Calculated properties

formula; space group; case; method; remark; result
tetragonal Sr2TiSnO6; P4/mmm; strained +1.12% in shear between [001] and [100]; rigid-ion Morse (force field); -; "E_strained − E_unstrained 0.519 meV per atom; shear stress 1.162 GPa"
orthorhombic GeSi3O8; Cmmm; strained +2.25% in shear between [010] and [001]; DFT (PBEsol); -; "E_strained − E_unstrained 2.487 meV per atom; shear stress 4.302 GPa"
wurtzite GaP; P63mc; -0.5% biaxial strain in the (0001) plane; PET-MAD-S 1.6 (machine-learned potential); -; "E_strained − E_unstrained 0.615 meV per atom; avg. in-plane stress (+ = tension) -0.980 GPa"
orthorhombic SrSnO3; Imma; [100] axis strained uniaxially by +0.8%; DFT (PBE); -; "E_strained − E_unstrained 0.492 meV per atom; uniaxial stress (tension positive) 1.629 GPa"
trigonal CdGeSb2Te5; P3m1; +1% equibiaxial strain in (0001); rev-vdW-DF2; -; "E_strained − E_unstrained 1.253 meV per atom; avg. in-plane stress (+ = tension) 0.668 GPa"
Sr2MgGe2O7; P-421m; +1% uniaxial strain along [001], other dimensions held; PET-MAD-S 1.6 (machine-learned potential); -; "E_strained − E_unstrained 0.621 meV per atom; uniaxial stress (tension positive) 1.351 GPa"
monoclinic TiSiO4; P2; [010] axis strained uniaxially by -1.6%; DFT (PBEsol); -; "E_strained − E_unstrained 0.738 meV per atom; uniaxial stress (tension positive) -0.566 GPa"
orthorhombic SrZrGaSb; Amm2; uniaxially strained by +2% along [100], zero transverse strain; SevenNet-0 (machine-learned potential); doubtful: it relaxed to a cell whose proportions differ from the given one's by over 8%; "E_strained − E_unstrained 2.664 meV per atom; uniaxial stress (tension positive) 1.485 GPa"
monoclinic ZrTi3O8; P2/m; -1% equibiaxial strain in (010); DFT (PBEsol); -; "E_strained − E_unstrained 2.514 meV per atom; avg. in-plane stress (+ = tension) -3.714 GPa"
polar orthorhombic ZrO2; -; [001] axis strained uniaxially by +2.25%; rigid-ion Morse (force field); -; "E_strained − E_unstrained 7.646 meV per atom; uniaxial stress (tension positive) 9.561 GPa"
cubic LaAlO3; Pm-3m; [111] axis strained uniaxially by +0.8%; PW91; -; "E_strained − E_unstrained 0.752 meV per atom; uniaxial stress (tension positive) 2.835 GPa"
orthorhombic Pb2SnS2Se; Imm2; +1.5% equibiaxial strain in (001); DFT-LDA; -; "E_strained − E_unstrained 4.094 meV per atom; avg. in-plane stress (+ = tension) 1.708 GPa"